DFT results

Q: What does HSE give for an O vacancy near the interface of amorphous HfO2 on amorphous In2O3 (2.0 Å into the amorphous HfO2 from interface 1, at a site bonded to 3 Hf + 1 In) (remark: one site in one model; one charge is only metastable; a lower state of another sort isn't counted; not converged with the cell's size; a lower structure may be missing; this method missed its lab check)?
A: The Fermi level above the amorphous In2O3 VBM at which charge states +2 and 0 have equal formation energy is 3.18 eV, the trap depth below the conduction band of amorphous In2O3, +2/0 transition is -1.14 eV, the Fermi level above the amorphous HfO2 VBM at which charge states +2 and 0 have equal formation energy is 3.46 eV and the trap depth below the conduction band of amorphous HfO2, +2/0 transition is 2.09 eV.